Simulation summary

formula & space group & functional & mean atomic volume [Å³/atom] \\
\hline
Pt$_{3}$Cu & I4/mmm, No. 139 & DFT (LDA) & 14.0 \\
Rb$_{3}$ClI$_{2}$ & P$\bar{3}$m1, No. 164 & DFT-PBEsol & 43.5 \\
BaSbO3 & R-3 & HISS & 15.0 \\
VZn$_{2}$Al & P4/mmm, No. 123 & HISS+SOC & 13.7 \\